Computed values

compound & symmetry & system & functional & E_surf [J/m^2] \\
\hline
HfCoAl2 & Cmcm & (112) surface, no spin & r²SCAN & 2.08 \\